Task: estimate the r²SCAN result for Al3BN2P2 in Cm, monoclinic.
Answer: mean distance from the P site to its first shell of neighbours 2.138 Å